First-principles data

With DD-PBE0 on r2SCAN geometries, we obtain for an extra Ca atom in hydrogenated amorphous silicon carbonitride (SiCN:H) with 39% H (Fermi level at mid-gap) (remark: not checked against measurements; the glass is a bond-switching model; no lower charge was tried) a thermodynamically stable charge state of 0.00 e.
With HSE06 on r2SCAN geometries, we obtain for C_i at the undissociated 60° dislocation core in elemental silicon (Si) in Fd-3m (Burgers vector 1/2⟨110⟩, line along ⟨110⟩, glide plane (111), core structure: glide set, with a 5/7 ring and its core atoms paired along the line, one defect per 15.4 Å of line) (remark: not checked against measurements) a stable q (core site, E_F − E_V = E_g/2) of 0.00 e, a ground-state charge of the defect in bulk material away from the dislocation, E_F at the middle of the band gap of 0.00 e, a Fermi level above the bulk VBM at which the defect in the bulk changes between charge states +1 and 0 of 0.32 eV and a Fermi level above the bulk VBM at which the defect in the bulk changes between charge states 0 and -1 of 1.02 eV.
With r2SCAN+rVV10 on r2SCAN geometries, we obtain for an extra La atom in amorphous AlN (Fermi level at mid-gap) (remark: not checked against measurements; a learned potential made the glass) a thermodynamically stable charge state of 1 e.
Calculations on normal-density amorphous SiO2 prepared by bond switching with a single Mg interstitial (electron chemical potential at midgap) with HSE06 on r2SCAN geometries (remark: not checked against measurements; the glass is a bond-switching model) yield a thermodynamically stable charge state of 2 e.
Calculations on a single interstitial Cu atom in a-Si2N2O (electron chemical potential at midgap) with DD-PBE0 on r2SCAN geometries (remark: not checked against measurements; a learned potential made the glass; the guest binds to a flaw of the glass in some cells) yield a thermodynamically stable charge state of 1 e.
With HSE06 on r2SCAN geometries, we obtain for an extra Rh atom in hydrogenated amorphous silicon carbonitride (SiCN:H) with 39% H (Fermi level at mid-gap) (remark: not checked against measurements; the glass is a bond-switching model; no lower charge was tried) a thermodynamically stable charge state of 0.00 e.
With PBEsol on r2SCAN geometries, we obtain for an extra copper atom in porous organosilicate glass (SiCOH) with a 2:3 methyl-to-Si ratio (electron chemical potential at midgap) (remark: not checked against measurements; the glass is a bond-switching model) a thermodynamically stable charge state of 1 e.
With HSE06 on r2SCAN geometries, we obtain for an extra Cu atom in amorphous ZrSiO4 (Fermi level at mid-gap) (remark: not checked against measurements; a learned potential made the glass) a thermodynamically stable charge state of 1 e.
With HSE06 on r2SCAN geometries, we obtain for a single K interstitial in amorphous sp² BN (electron chemical potential at midgap) (remark: not checked against measurements; the glass is a bond-switching model; the guest binds to a flaw of the glass in some cells) a thermodynamically stable charge state of 1 e.
With HSE06 on r2SCAN geometries, we obtain for an extra Co atom in hydrogenated amorphous silicon carbide (SiC:H) with 42% H (Fermi level at mid-gap) (remark: not checked against measurements; the glass is a bond-switching model) a thermodynamically stable charge state of 0.00 e.
Calculations on indium interstitial in hydrogenated SiCN glass, 39 at.% hydrogen (electron chemical potential at midgap) with DD-PBE0 on r2SCAN geometries (remark: not checked against measurements; the glass is a bond-switching model) yield a thermodynamically stable charge state of 1 e.
Calculations on an extra In atom in amorphous Si3N4 (Fermi level at mid-gap) with PBEsol on r2SCAN geometries (remark: not checked against measurements; a learned potential made the glass; the guest binds to a flaw of the glass in some cells) yield a thermodynamically stable charge state of 1 e.
Calculations on an interstitial Zn atom in a-SiO2 with an OH:Si ratio of 1:6 (electron chemical potential at midgap) with DFT-r2SCAN (remark: not checked against measurements; the glass is a bond-switching model; no lower charge was tried) yield a thermodynamically stable charge state of 0.00 e.
Calculations on one Ga atom inserted into an a-C:H network containing 36% hydrogen (electron chemical potential at midgap) with HSE06 on r2SCAN geometries (remark: not checked against measurements; the glass is a bond-switching model; no lower charge was tried; charge or spin leaves the guest in some cells) yield a thermodynamically stable charge state of 0.00 e.
Calculations on a single interstitial K atom in a-InGaZnO4 (electron chemical potential at midgap) with PBEsol on r2SCAN geometries (remark: not checked against measurements; a learned potential made the glass) yield a thermodynamically stable charge state of 1 e.
With PBEsol on r2SCAN geometries, we obtain for an extra Al atom in amorphous LaAlO3 (Fermi level at mid-gap) (remark: not checked against measurements; a learned potential made the glass) a thermodynamically stable charge state of 3 e.
With DD-PBE0 on r2SCAN geometries, we obtain for a single interstitial Li atom in a-Sc2O3 (electron chemical potential at midgap) (remark: not checked against measurements; a learned potential made the glass) a thermodynamically stable charge state of 1 e.
With PBEsol on r2SCAN geometries, we obtain for an extra Mo atom in hydrogenated amorphous silicon nitride (SiN:H) with 20% H (Fermi level at mid-gap) (remark: not checked against measurements; the glass is a bond-switching model; no lower charge was tried; this method may prefer other sites) a thermodynamically stable charge state of 0.00 e.
Calculations on Mo_i in a-Si:H ([H] = 10 at.%) (electron chemical potential at midgap) with PBEsol on r2SCAN geometries (remark: not checked against measurements; a learned potential made the glass; no lower charge was tried; this method may prefer other sites) yield a thermodynamically stable charge state of 0.00 e.
With DD-PBE0 on r2SCAN geometries, we obtain for normal-density amorphous SiO2 prepared by bond switching with a single Ca interstitial (electron chemical potential at midgap) (remark: not checked against measurements; the glass is a bond-switching model) a thermodynamically stable charge state of 2 e.
With PBEsol on r2SCAN geometries, we obtain for a single interstitial In atom in a-Si4O5N2 (electron chemical potential at midgap) (remark: not checked against measurements; a learned potential made the glass) a thermodynamically stable charge state of 1 e.
With DFT-r2SCAN, we obtain for an extra Al atom in amorphous GeO2 (Fermi level at mid-gap) (remark: not checked against measurements; a learned potential made the glass) a thermodynamically stable charge state of 1 e.
With HSE06 on r2SCAN geometries, we obtain for an interstitial Sb atom in fluorinated silicate glass (SiOF) containing 7% F (electron chemical potential at midgap) (remark: not checked against measurements; the glass is a bond-switching model) a thermodynamically stable charge state of 0.00 e.
With PBEsol on r2SCAN geometries, we obtain for an extra Bi atom in organosilicate glass (SiCOH) with one methyl group to each Si (electron chemical potential at midgap) (remark: not checked against measurements; the glass is a bond-switching model) a thermodynamically stable charge state of 0.00 e.
With PBEsol on r2SCAN geometries, we obtain for an extra Ru atom in amorphous SiOCN with 11% H (Fermi level at mid-gap) (remark: not checked against measurements; the glass is a bond-switching model; this method may prefer other sites) a thermodynamically stable charge state of 0.00 e.
With PBEsol on r2SCAN geometries, we obtain for interstitial Mg in amorphous SiBCN containing 8% H (electron chemical potential at midgap) (remark: not checked against measurements; the glass is a bond-switching model; no lower charge was tried; the guest binds to a flaw of the glass in some cells; this method may prefer other sites) a thermodynamically stable charge state of 0.00 e.
With PBEsol on r2SCAN geometries, we obtain for a single interstitial Na atom in a-Y2O3 (electron chemical potential at midgap) (remark: not checked against measurements; a learned potential made the glass) a thermodynamically stable charge state of 1 e.
Calculations on an extra Al atom in amorphous Si4O5N2 (Fermi level at mid-gap) with HSE06 on r2SCAN geometries (remark: not checked against measurements; a learned potential made the glass) yield a thermodynamically stable charge state of 1 e.
With HSE06 on r2SCAN geometries, we obtain for F interstitial at the 30° Shockley partial dislocation in germanium (Ge) in Fd-3m (Burgers vector 1/6⟨112⟩, line along ⟨110⟩, glide plane (111), core structure: glide set, with its core atoms paired along the line, one defect per 16.1 Å of line) (remark: not checked against measurements; an electronic state is unsure) a stable q (core site, E_F − E_V = E_g/2) of -1 e, a ground-state charge of the defect in bulk material away from the dislocation, E_F at the middle of the band gap of -1 e, a +1/-1 charge-state transition energy at the dislocation core, referenced to the bulk valence band edge of 0.15 eV and a Fermi level above the bulk VBM at which the defect in the bulk changes between charge states +1 and -1 of 0.14 eV.
With r2SCAN+rVV10 on r2SCAN geometries, we obtain for an extra Cu atom in amorphous As2Se3 (Fermi level at mid-gap) (remark: the same calculation in r2SCAN missed its lab check; a learned potential made the glass; no lower charge was tried; the guest binds to a flaw of the glass in some cells) a thermodynamically stable charge state of -1 e.
Calculations on a single interstitial K atom in a-Y2O3 (electron chemical potential at midgap) with DD-PBE0 on r2SCAN geometries (remark: not checked against measurements; a learned potential made the glass) yield a thermodynamically stable charge state of 1 e.
With DFT-r2SCAN, we obtain for an extra La atom in amorphous Ga2O3 (Fermi level at mid-gap) (remark: not checked against measurements; a learned potential made the glass) a thermodynamically stable charge state of 3 e.